Computed values

## Ag2CdSiS2Se2 (space group P1)
PBEsol results
CBM effective mass: 0.12 mₑ

## K3TiNb2O9 (space group P-3m1), neutral K vacancy (site 2 of 2), 30-atom cell, from the pure elements
MS1 results
remark: doubtful: it includes the strain energy of another functional's geometry
E_form: 4.52 eV